Relaxed structures from a DFT study of Cl on O's site next to Ge on Al's site in Al2O3 (R-3c)

They can include metastable forms and reference structures, such as a clean host or a free molecule. Learned potentials proposed many of the starting structures, and made any amorphous part.

A periodic cell (Al75ClGeO113, charge -1, net moment 1 μB), relaxed in DD-r2SCAN (32.2% exact exchange):
190
Lattice="4.7188 10.8976 -4.2966 7.0782 -9.5354 -4.2966 -11.797 -1.3622 -4.2966" pbc="T T T"
O -0.721 -1.439 -11.825
O 1.642 0.112 -11.802
O -0.928 1.365 -11.797
Al 0.001 0.008 -10.976
Al 0.005 -2.721 -10.508
Al -2.359 1.353 -10.503
Al 2.357 1.361 -10.487
O 0.905 -4.102 -9.675
O -1.628 -2.842 -9.671
O 3.052 -2.827 -9.672
O -3.98 -1.265 -9.67
O 0.715 -1.254 -9.666
O 5.446 -1.242 -9.664
O -1.452 -0.01 -9.668
O 3.27 -0.009 -9.665
O -3.987 1.242 -9.664
O 0.707 1.24 -9.67
O 5.447 1.248 -9.674
O -1.646 2.823 -9.677
O -3.789 4.09 -9.682
O -1.64 5.342 -9.664
O -1.651 -5.359 -9.644
O -3.82 -4.053 -9.594
O 3.073 2.827 -9.645
O 0.91 4.089 -9.638
Al -0.014 -5.468 -8.832
Al -4.735 -5.436 -8.8
Al -2.352 -1.38 -8.833
Al 2.35 -1.362 -8.829
Al 7.084 -1.388 -8.819
Al -4.703 2.716 -8.842
Al -0.012 2.722 -8.842
Al 4.714 2.713 -8.847
Al -2.349 6.81 -8.82
Al 2.347 -4.097 -8.358
Al -4.711 -0.028 -8.363
Al -0.008 -0.004 -8.359
Al 4.728 -0.018 -8.359
Al 9.43 0.007 -8.358
Al -2.376 4.09 -8.369
Al -4.701 8.192 -8.356
Al -4.728 -8.175 -8.324
Al -2.369 -4.104 -8.347
Al 2.342 4.084 -8.215
O 4.018 1.449 -7.558
O -0.76 3.965 -7.569
O 4.083 3.98 -7.562
O 1.58 5.646 -7.554
O -0.915 -9.54 -7.49
O -3.087 -8.283 -7.487
O -5.451 -6.704 -7.49
O -0.731 -6.701 -7.487
O -3.279 -5.455 -7.487
O 1.436 -5.456 -7.522
O -5.451 -4.201 -7.503
O -0.728 -4.204 -7.521
O 3.973 -4.2 -7.512
O -3.073 -2.616 -7.512
O 1.625 -2.627 -7.525
O 6.35 -2.615 -7.515
O -5.624 -1.382 -7.514
O -0.915 -1.366 -7.53
O 3.803 -1.382 -7.535
O 8.533 -1.358 -7.512
O -3.086 -0.128 -7.521
O 1.628 -0.136 -7.524
O 6.361 -0.123 -7.516
O -5.41 1.437 -7.496
O -0.768 1.447 -7.522
O 8.718 1.47 -7.519
O 1.399 2.632 -7.543
O -3.285 2.72 -7.527
O 6.195 2.7 -7.526
O -5.403 4.007 -7.546
O 8.706 3.973 -7.519
O -7.769 5.621 -7.529
O -3.093 5.573 -7.534
O -5.619 6.845 -7.509
O -0.927 6.828 -7.517
O -3.079 8.077 -7.511
Al 4.755 5.509 -6.783
Al -7.074 -6.823 -6.681
Al 2.354 -6.815 -6.685
Al -4.707 -2.733 -6.681
Al -0.013 -2.731 -6.698
Al 4.72 -2.732 -6.692
Al 9.443 -2.727 -6.67
Al -2.4 1.341 -6.683
Al 2.391 1.289 -6.669
Al 7.097 1.336 -6.684
Al -4.71 5.467 -6.679
Al -0.086 5.451 -6.672
Al -2.352 9.541 -6.672
Al -2.368 -6.813 -6.619
Al -6.952 1.174 -6.531
Al 2.36 -9.541 -6.192
Al -4.719 -5.453 -6.186
Al -0.006 -5.451 -6.204
Al 4.707 -5.448 -6.209
Al -7.082 -1.434 -6.203
Al -2.36 -1.363 -6.212
Al 2.353 -1.405 -6.21
Al 7.078 -1.38 -6.197
Al -9.613 2.714 -6.2
Al -4.713 2.73 -6.205
Al -0.088 2.667 -6.236
Al 4.79 2.699 -6.235
Al -2.393 6.844 -6.2
Al 2.367 6.902 -6.244
Al 7.159 6.857 -6.238
O 3.532 5.807 -5.458
O 3.081 -8.068 -5.367
O 0.923 -6.817 -5.378
O 5.602 -6.815 -5.359
O -1.632 -5.563 -5.355
O 3.08 -5.565 -5.376
O -3.994 -3.964 -5.377
O 0.732 -3.972 -5.395
O 5.438 -3.977 -5.363
O -8.678 -3.94 -5.38
O -6.152 -2.74 -5.36
O -1.447 -2.715 -5.399
O 3.279 -2.75 -5.384
O -8.713 -1.466 -5.358
O -3.99 -1.475 -5.365
O 0.71 -1.47 -5.384
O 5.438 -1.478 -5.368
O 3.069 0.001 -5.366
O -1.643 0.104 -5.371
O -3.83 1.34 -5.371
O 5.672 1.338 -5.369
O 0.909 1.376 -5.362
O 3.242 2.327 -5.388
O -1.708 2.586 -5.382
Ge 2.307 4.12 -5.417
O -4.004 4.2 -5.374
O 0.326 4.175 -5.389
O 5.503 4.246 -5.435
O -1.545 5.521 -5.362
O 0.745 6.68 -5.36
O 5.599 6.864 -5.391
O 3.093 8.36 -5.387
O 0.909 9.535 -5.36
O 7.731 -5.572 -5.292
O -6.341 0.024 -5.312
O -8.507 1.352 -5.326
O -6.319 2.57 -5.322
Al -2.349 -4.08 -4.562
Al 2.362 -4.088 -4.556
Al 4.712 -8.17 -4.528
Al -9.45 0.008 -4.522
Al -4.706 -0.02 -4.504
Al 0.005 0.014 -4.533
Al 4.695 -0.006 -4.541
Al -2.357 4.107 -4.541
Al 4.726 8.267 -4.546
Al 4.888 5.708 -4.227
Al 2.363 -6.817 -4.068
Al -4.709 -2.727 -4.055
Al 0.016 -2.691 -4.092
Al 4.723 -2.726 -4.069
Al -2.376 1.37 -4.067
Al -7.1 1.366 -3.992
Al 2.347 1.43 -4.001
Al 0.041 5.409 -4.008
O 1.667 -5.312 -3.256
O -0.895 -4.04 -3.315
O 1.662 -2.808 -3.259
Cl 3.879 4.068 -3.311
O 3.824 -4.088 -3.228
O -3.072 -2.789 -3.225
O -5.43 -1.263 -3.207
O 4.001 -1.274 -3.213
O -0.715 -1.237 -3.23
O -3.279 0.011 -3.218
O 1.441 0.01 -3.22
O -5.448 1.237 -3.203
O -0.752 1.246 -3.219
O 4.017 1.199 -3.176
O -3.104 2.83 -3.228
O -0.958 4.079 -3.192
O 1.575 2.732 -3.045
O 1.521 5.404 -3.031
Al -2.348 -1.322 -2.387
Al 2.354 -1.343 -2.398
Al -0.054 2.7 -2.359
Al 0 0.021 -1.911
O 0.929 -1.322 -1.08
O -1.644 -0.085 -1.079
O 0.681 1.451 -1.005

A periodic cell (Al75ClGeO113, charge -2), relaxed in DD-r2SCAN (32.2% exact exchange):
190
Lattice="4.7188 10.8976 -4.2966 7.0782 -9.5354 -4.2966 -11.797 -1.3622 -4.2966" pbc="T T T"
O -0.721 -1.443 -11.827
O 1.642 0.105 -11.802
O -0.934 1.363 -11.796
Al 0.001 0.005 -10.977
Al 0.009 -2.724 -10.508
Al -2.362 1.348 -10.503
Al 2.357 1.363 -10.485
O 0.908 -4.106 -9.678
O -1.621 -2.838 -9.668
O 3.043 -2.823 -9.677
O -3.98 -1.265 -9.668
O 0.714 -1.259 -9.666
O 5.444 -1.239 -9.667
O -1.458 -0.017 -9.671
O 3.269 -0.014 -9.665
O -3.986 1.239 -9.661
O 0.695 1.226 -9.685
O 5.449 1.247 -9.672
O -1.654 2.819 -9.687
O 3.089 2.796 -9.667
O -3.792 4.089 -9.687
O 0.885 4.093 -9.651
O -1.649 5.347 -9.672
O -1.642 -5.353 -9.618
O -3.821 -4.03 -9.557
Al -0.003 2.732 -8.872
Al 4.696 2.723 -8.865
Al -0.009 -5.469 -8.818
Al -4.728 -5.436 -8.791
Al -2.352 -1.383 -8.829
Al 2.347 -1.361 -8.828
Al 7.079 -1.404 -8.812
Al -4.704 2.715 -8.838
Al -2.351 6.814 -8.826
Al 2.355 -4.098 -8.362
Al -4.713 -0.029 -8.364
Al -0.011 0.001 -8.36
Al 4.728 -0.013 -8.36
Al 9.427 0 -8.357
Al -2.381 4.089 -8.38
Al -4.705 8.193 -8.36
Al -4.72 -8.174 -8.305
Al -2.367 -4.114 -8.323
Al 2.318 4.081 -7.83
O 4.017 1.45 -7.556
O 1.354 2.545 -7.58
O -0.769 3.961 -7.599
O 4.148 3.983 -7.587
O 1.531 5.719 -7.583
O -0.911 -9.552 -7.499
O -3.084 -8.287 -7.476
O -5.463 -6.703 -7.494
O -0.725 -6.696 -7.476
O -3.282 -5.457 -7.474
O 1.446 -5.451 -7.521
O -5.458 -4.199 -7.501
O -0.715 -4.19 -7.525
O 3.98 -4.2 -7.515
O -3.067 -2.612 -7.503
O 1.631 -2.629 -7.525
O 6.363 -2.626 -7.518
O -5.625 -1.383 -7.516
O -0.913 -1.363 -7.529
O 3.808 -1.385 -7.538
O 8.537 -1.36 -7.503
O -3.092 -0.132 -7.518
O 1.627 -0.146 -7.522
O 6.36 -0.129 -7.514
O -5.408 1.435 -7.492
O -0.796 1.432 -7.526
O 8.719 1.465 -7.518
O -3.29 2.721 -7.528
O 6.209 2.689 -7.526
O -5.406 4.005 -7.548
O 8.703 3.971 -7.521
O -7.771 5.616 -7.531
O -3.104 5.576 -7.548
O -5.621 6.845 -7.511
O -0.941 6.84 -7.524
O -3.085 8.081 -7.513
Al 4.768 5.513 -6.793
Al -7.077 -6.825 -6.686
Al 2.359 -6.813 -6.686
Al -4.709 -2.734 -6.682
Al -0.008 -2.726 -6.698
Al 4.735 -2.736 -6.702
Al -2.41 1.338 -6.683
Al 2.391 1.283 -6.659
Al 7.097 1.331 -6.684
Al -4.713 5.463 -6.683
Al -0.123 5.454 -6.677
Al -2.351 9.543 -6.672
Al 9.453 -2.718 -6.64
Al -2.363 -6.812 -6.526
Al -6.949 1.182 -6.522
Al -0.099 2.651 -6.259
Al 2.361 6.897 -6.254
Al 2.361 -9.544 -6.187
Al -4.718 -5.457 -6.183
Al -0.005 -5.447 -6.202
Al 4.714 -5.446 -6.216
Al -7.084 -1.428 -6.205
Al -2.36 -1.363 -6.207
Al 2.359 -1.407 -6.213
Al 7.082 -1.386 -6.193
Al -9.61 2.714 -6.175
Al -4.714 2.733 -6.201
Al 4.791 2.705 -6.238
Al -2.408 6.857 -6.207
Al 7.16 6.86 -6.24
O 3.546 5.793 -5.49
O 3.087 -8.071 -5.369
O 0.939 -6.817 -5.386
O 5.599 -6.816 -5.359
O 3.089 -5.564 -5.378
O -1.61 -5.53 -5.379
O 0.742 -3.966 -5.395
O 5.444 -3.976 -5.366
O -8.679 -3.935 -5.385
O -4.001 -3.95 -5.388
O 3.284 -2.75 -5.386
O -6.157 -2.733 -5.362
O -1.443 -2.709 -5.398
O -8.717 -1.463 -5.362
O -3.992 -1.469 -5.365
O 0.715 -1.467 -5.384
O 5.438 -1.476 -5.37
O 3.072 0.002 -5.373
O -1.643 0.1 -5.363
O -3.834 1.338 -5.37
O 5.672 1.338 -5.369
O 0.908 1.381 -5.353
O 3.245 2.339 -5.39
O -1.72 2.575 -5.387
Ge 2.266 4.144 -5.375
O -4 4.202 -5.377
O 0.24 4.168 -5.436
O 5.512 4.243 -5.432
O -1.577 5.539 -5.385
O 0.747 6.672 -5.35
O 5.603 6.862 -5.388
O 3.092 8.353 -5.386
O 0.907 9.53 -5.353
O 7.73 -5.581 -5.268
O -6.338 0.023 -5.313
O -8.499 1.354 -5.31
O -6.306 2.57 -5.305
Al -2.347 -4.098 -4.583
Al 2.368 -4.089 -4.558
Al -2.335 4.116 -4.554
Al 4.715 -8.17 -4.527
Al -9.451 0.012 -4.513
Al -4.709 -0.018 -4.5
Al 0.011 0.017 -4.527
Al 4.691 -0.001 -4.543
Al 4.725 8.26 -4.546
Al 4.876 5.692 -4.236
Al 2.36 -6.825 -4.07
Al -4.702 -2.726 -4.057
Al 0.014 -2.691 -4.096
Al 4.726 -2.724 -4.074
Al -2.375 1.372 -4.066
Al -7.106 1.373 -3.978
Al 2.347 1.47 -3.995
Al 0.126 5.368 -4.012
O 1.677 -5.308 -3.258
O -0.894 -4.038 -3.321
O 1.663 -2.805 -3.259
Cl 3.881 4.071 -3.284
O 3.825 -4.084 -3.231
O -3.07 -2.767 -3.223
O -5.429 -1.263 -3.206
O 4 -1.271 -3.218
O -0.71 -1.236 -3.227
O -3.278 0.014 -3.214
O 1.444 0.016 -3.221
O -5.447 1.234 -3.199
O -0.753 1.246 -3.212
O 4.019 1.202 -3.173
O -3.1 2.832 -3.229
O -0.944 4.076 -3.196
O 1.577 2.711 -2.982
O 1.499 5.424 -2.921
Al -2.346 -1.321 -2.386
Al 2.353 -1.337 -2.402
Al -0.057 2.698 -2.339
Al 0.002 0.02 -1.908
O 0.927 -1.326 -1.082
O -1.645 -0.09 -1.078
O 0.672 1.439 -0.984

A periodic cell (Al75ClGeO113, charge -1, net moment 1 μB), relaxed in r2SCAN:
190
Lattice="4.7594 10.9914 -4.332 7.1392 -9.6175 -4.332 -11.8986 -1.3739 -4.332" pbc="T T T"
O -0.728 -1.453 -11.923
O 1.656 0.113 -11.9
O -0.936 1.377 -11.894
Al 0.001 0.008 -11.068
Al 0.005 -2.745 -10.592
Al -2.379 1.365 -10.587
Al 2.377 1.372 -10.571
O 0.912 -4.137 -9.755
O -1.642 -2.867 -9.751
O 3.078 -2.851 -9.752
O 5.494 1.259 -9.754
O -1.661 2.847 -9.756
O -3.822 4.125 -9.762
O -1.664 -5.404 -9.725
O -3.853 -4.088 -9.672
O -4.014 -1.276 -9.749
O 0.721 -1.265 -9.746
O 5.492 -1.252 -9.744
O -1.465 -0.01 -9.747
O 3.298 -0.009 -9.745
O -4.021 1.252 -9.744
O 0.713 1.251 -9.75
O 3.099 2.851 -9.724
O 0.918 4.124 -9.717
O -1.654 5.388 -9.743
Al -4.776 -5.483 -8.874
Al -0.014 -5.515 -8.907
Al -2.372 -1.391 -8.908
Al 2.37 -1.374 -8.904
Al 7.144 -1.399 -8.893
Al -4.744 2.74 -8.916
Al -0.012 2.746 -8.916
Al 4.755 2.736 -8.923
Al -2.37 6.869 -8.895
Al -4.768 -8.246 -8.39
Al -2.39 -4.14 -8.413
Al 2.368 -4.132 -8.424
Al -4.751 -0.028 -8.43
Al -0.008 -0.004 -8.425
Al 4.768 -0.018 -8.426
Al 9.51 0.006 -8.425
Al -2.396 4.125 -8.436
Al -4.741 8.262 -8.422
Al 2.362 4.118 -8.277
O -0.923 -9.622 -7.552
O -5.498 -6.762 -7.551
O 1.449 -5.503 -7.584
O -5.498 -4.238 -7.565
O -0.735 -4.24 -7.583
O 4.008 -4.236 -7.574
O -3.099 -2.638 -7.573
O 1.64 -2.649 -7.587
O 6.406 -2.638 -7.576
O -5.673 -1.394 -7.576
O -0.923 -1.378 -7.592
O 3.836 -1.395 -7.597
O 8.606 -1.37 -7.574
O -3.113 -0.129 -7.582
O 1.642 -0.137 -7.586
O 6.416 -0.125 -7.577
O -5.457 1.45 -7.558
O -0.774 1.46 -7.583
O 4.053 1.462 -7.622
O 8.794 1.483 -7.58
O -3.314 2.744 -7.588
O 1.41 2.653 -7.604
O 6.249 2.723 -7.587
O -5.451 4.041 -7.608
O -0.766 3.999 -7.631
O 4.12 4.013 -7.624
O 8.782 4.008 -7.581
O -3.12 5.621 -7.597
O -7.837 5.667 -7.591
O 1.593 5.695 -7.614
O -5.668 6.904 -7.571
O -0.936 6.887 -7.58
O -3.105 8.147 -7.572
O -3.113 -8.354 -7.549
O -0.737 -6.758 -7.549
O -3.308 -5.502 -7.548
Al -0.013 -2.754 -6.755
Al 4.796 5.555 -6.841
Al -7.135 -6.882 -6.738
Al -2.388 -6.871 -6.674
Al 2.375 -6.873 -6.743
Al -4.748 -2.757 -6.739
Al 4.761 -2.756 -6.75
Al 9.525 -2.751 -6.726
Al 2.412 1.299 -6.725
Al 7.159 1.347 -6.74
Al -2.419 1.354 -6.74
Al -4.751 5.514 -6.736
Al -0.088 5.499 -6.728
Al -2.372 9.624 -6.729
Al -7.012 1.186 -6.588
Al -0.006 -5.498 -6.253
Al 4.748 -5.494 -6.258
Al -7.143 -1.445 -6.253
Al -2.381 -1.374 -6.261
Al 2.373 -1.418 -6.259
Al -9.695 2.737 -6.251
Al -0.085 2.691 -6.284
Al 4.832 2.722 -6.284
Al -4.754 2.754 -6.253
Al 7.219 6.916 -6.286
Al 2.385 6.961 -6.292
Al 2.38 -9.623 -6.241
Al -4.76 -5.5 -6.235
Al 7.14 -1.392 -6.245
Al -2.415 6.904 -6.249
Ge 2.332 4.158 -5.463
O 5.55 4.282 -5.479
O 3.559 5.852 -5.504
O 3.108 -8.137 -5.412
O 0.931 -6.876 -5.423
O 5.651 -6.874 -5.404
O -1.646 -5.611 -5.399
O 3.107 -5.613 -5.42
O -8.754 -3.974 -5.424
O -4.028 -3.998 -5.421
O 0.739 -4.006 -5.439
O 5.485 -4.011 -5.407
O -6.205 -2.763 -5.404
O 3.307 -2.774 -5.428
O -1.46 -2.738 -5.443
O -8.788 -1.479 -5.402
O -4.025 -1.487 -5.409
O 0.716 -1.483 -5.428
O 5.485 -1.491 -5.412
O -6.395 0.026 -5.358
O 3.096 0 -5.412
O -1.656 0.105 -5.415
O 5.722 1.349 -5.413
O -8.58 1.364 -5.37
O -3.862 1.353 -5.415
O 0.918 1.387 -5.405
O 3.272 2.342 -5.433
O -6.374 2.594 -5.367
O -1.721 2.609 -5.426
O -4.039 4.237 -5.419
O 0.328 4.216 -5.434
O -1.56 5.569 -5.408
O 0.749 6.739 -5.404
O 5.644 6.92 -5.434
O 3.119 8.43 -5.431
O 0.917 9.617 -5.404
O 7.799 -5.62 -5.336
Al 4.753 -8.24 -4.568
Al -2.369 -4.115 -4.601
Al 2.382 -4.124 -4.595
Al -9.531 0.008 -4.561
Al 0.006 0.014 -4.572
Al 4.734 -0.006 -4.581
Al -2.377 4.143 -4.581
Al 4.766 8.338 -4.585
Al -4.747 -0.019 -4.544
Al 4.928 5.753 -4.258
Al 2.384 -6.877 -4.099
Al -4.75 -2.75 -4.087
Al 0.016 -2.714 -4.124
Al 4.764 -2.749 -4.1
Al -2.396 1.382 -4.098
Al -7.162 1.379 -4.023
Al 2.366 1.447 -4.032
Al 0.046 5.456 -4.039
O 1.681 -5.358 -3.282
O -0.903 -4.076 -3.342
O 3.856 -4.123 -3.254
O -3.098 -2.813 -3.251
O 1.676 -2.833 -3.285
O -0.721 -1.247 -3.256
O -3.13 2.855 -3.254
Cl 3.907 4.1 -3.342
O -5.477 -1.273 -3.234
O 4.036 -1.285 -3.239
O -3.307 0.011 -3.245
O 1.453 0.011 -3.247
O -5.495 1.248 -3.23
O 4.05 1.21 -3.203
O -0.758 1.257 -3.245
O -0.965 4.115 -3.219
O 1.587 2.758 -3.071
O 1.538 5.45 -3.058
Al 2.374 -1.354 -2.42
Al -2.368 -1.334 -2.409
Al -0.055 2.724 -2.381
Al 0.001 0.021 -1.924
O 0.937 -1.334 -1.09
O -1.658 -0.086 -1.088
O 0.688 1.463 -1.013

A periodic cell (Al75ClGeO113, charge -2), relaxed in r2SCAN:
190
Lattice="4.7594 10.9914 -4.332 7.1392 -9.6175 -4.332 -11.8986 -1.3739 -4.332" pbc="T T T"
O -0.727 -1.455 -11.925
O 1.656 0.105 -11.9
O -0.942 1.375 -11.894
Al 0.001 0.005 -11.069
Al 0.009 -2.747 -10.592
Al -2.382 1.361 -10.587
Al 2.378 1.374 -10.572
O 0.916 -4.141 -9.758
O 3.069 -2.848 -9.757
O 0.701 1.237 -9.764
O 5.496 1.258 -9.752
O -1.668 2.843 -9.766
O 3.117 2.819 -9.752
O -3.825 4.124 -9.766
O -1.663 5.393 -9.751
O -1.656 -5.399 -9.701
O -1.636 -2.863 -9.749
O -4.014 -1.276 -9.748
O 0.719 -1.269 -9.745
O 5.491 -1.25 -9.746
O -1.47 -0.017 -9.75
O 3.298 -0.015 -9.746
O -4.019 1.25 -9.74
O 0.889 4.127 -9.736
O -3.854 -4.067 -9.639
Al -4.769 -5.483 -8.866
Al -0.01 -5.516 -8.894
Al -2.372 -1.394 -8.903
Al 2.367 -1.373 -8.903
Al 7.14 -1.413 -8.886
Al -4.744 2.739 -8.913
Al 4.734 2.746 -8.942
Al 0 2.758 -8.946
Al -2.371 6.872 -8.9
Al -4.759 -8.244 -8.373
Al -2.389 -4.15 -8.391
Al 2.374 -4.133 -8.429
Al -4.754 -0.029 -8.43
Al -0.011 0.002 -8.426
Al 4.768 -0.013 -8.428
Al 9.508 0.001 -8.424
Al -2.4 4.124 -8.447
Al -4.745 8.263 -8.427
Al 2.34 4.115 -7.87
O -0.774 3.996 -7.659
O -0.918 -9.635 -7.564
O -5.511 -6.76 -7.559
O 1.459 -5.497 -7.583
O -5.505 -4.235 -7.564
O -0.721 -4.226 -7.59
O 4.014 -4.236 -7.577
O 1.645 -2.652 -7.587
O -3.094 -2.635 -7.566
O 6.417 -2.648 -7.58
O -5.673 -1.395 -7.579
O -0.921 -1.375 -7.591
O 3.841 -1.397 -7.601
O 8.61 -1.371 -7.565
O -3.118 -0.133 -7.579
O 1.641 -0.148 -7.584
O 6.415 -0.13 -7.575
O -5.454 1.448 -7.554
O -0.801 1.446 -7.586
O 4.052 1.463 -7.62
O 8.795 1.478 -7.579
O 1.365 2.566 -7.64
O -3.318 2.745 -7.59
O 6.263 2.712 -7.586
O -5.454 4.039 -7.609
O 4.187 4.017 -7.65
O 8.778 4.005 -7.583
O -3.13 5.623 -7.61
O -7.839 5.663 -7.592
O 1.543 5.77 -7.643
O -5.669 6.903 -7.573
O -0.949 6.898 -7.586
O -3.112 8.15 -7.575
O -3.11 -8.359 -7.54
O -0.731 -6.753 -7.54
O -3.311 -5.504 -7.537
Al -0.009 -2.75 -6.756
Al 4.775 -2.759 -6.759
Al 4.808 5.56 -6.849
Al -7.138 -6.884 -6.743
Al 2.379 -6.872 -6.743
Al -4.75 -2.757 -6.739
Al 9.534 -2.742 -6.699
Al 2.413 1.291 -6.715
Al 7.159 1.342 -6.741
Al -2.43 1.35 -6.739
Al -4.753 5.51 -6.741
Al -0.123 5.502 -6.732
Al -2.371 9.626 -6.73
Al -2.384 -6.871 -6.578
Al -7.009 1.193 -6.579
Al -0.005 -5.494 -6.253
Al 4.754 -5.493 -6.264
Al -7.145 -1.44 -6.254
Al -2.38 -1.375 -6.256
Al 2.378 -1.421 -6.262
Al -0.097 2.675 -6.305
Al 4.833 2.728 -6.288
Al -4.755 2.756 -6.25
Al -2.429 6.916 -6.256
Al 7.221 6.919 -6.288
Al 2.38 6.958 -6.303
Al 2.381 -9.625 -6.237
Al -4.759 -5.504 -6.234
Al 7.142 -1.397 -6.241
Al -9.692 2.738 -6.227
O 0.248 4.209 -5.476
O 5.558 4.279 -5.475
O 3.574 5.844 -5.532
O 3.114 -8.141 -5.413
O 0.947 -6.876 -5.431
O 5.648 -6.875 -5.405
O -1.624 -5.576 -5.429
O 3.115 -5.612 -5.421
O -8.755 -3.97 -5.429
O -4.035 -3.984 -5.433
O 0.748 -4 -5.44
O 5.491 -4.01 -5.411
O -6.21 -2.757 -5.406
O 3.312 -2.775 -5.431
O -1.456 -2.733 -5.442
O -8.792 -1.477 -5.406
O -4.027 -1.481 -5.409
O 0.72 -1.48 -5.428
O 5.484 -1.489 -5.414
O -6.392 0.025 -5.359
O 3.1 -0.001 -5.419
O -1.657 0.101 -5.407
O 5.722 1.349 -5.412
O -8.573 1.366 -5.355
O -3.866 1.35 -5.414
O 0.916 1.391 -5.395
O 3.276 2.35 -5.433
O -1.732 2.598 -5.43
O -4.034 4.238 -5.421
Ge 2.292 4.178 -5.409
O -1.59 5.586 -5.429
O 0.752 6.732 -5.393
O 5.65 6.918 -5.431
O 3.119 8.425 -5.43
O 0.915 9.613 -5.396
O 7.797 -5.628 -5.314
O -6.36 2.593 -5.348
Al 4.755 -8.24 -4.566
Al -2.367 -4.136 -4.623
Al 2.387 -4.125 -4.597
Al -9.532 0.012 -4.553
Al 0.011 0.016 -4.566
Al 4.73 -0.001 -4.583
Al -2.357 4.152 -4.592
Al 4.765 8.331 -4.585
Al -4.75 -0.018 -4.54
Al 4.917 5.739 -4.267
Al 2.38 -6.884 -4.102
Al -4.742 -2.749 -4.088
Al 0.014 -2.715 -4.128
Al 4.766 -2.747 -4.105
Al -2.395 1.384 -4.098
Al -7.168 1.386 -4.009
Al 2.365 1.484 -4.025
Al 0.121 5.419 -4.041
O 1.691 -5.354 -3.284
O -0.902 -4.074 -3.348
O 3.857 -4.119 -3.257
O 1.676 -2.83 -3.285
O -0.716 -1.246 -3.253
O -3.127 2.857 -3.255
Cl 3.912 4.102 -3.313
O -3.097 -2.79 -3.248
O -5.476 -1.274 -3.233
O 4.034 -1.282 -3.244
O -3.306 0.014 -3.241
O 1.457 0.017 -3.248
O -5.493 1.245 -3.226
O 4.052 1.213 -3.2
O -0.759 1.257 -3.239
O -0.953 4.112 -3.222
O 1.589 2.738 -3.011
O 1.516 5.468 -2.955
Al -2.366 -1.332 -2.407
Al 2.373 -1.349 -2.424
Al -0.058 2.721 -2.362
Al 0.002 0.021 -1.921
O 0.935 -1.338 -1.091
O -1.659 -0.09 -1.087
O 0.679 1.451 -0.993
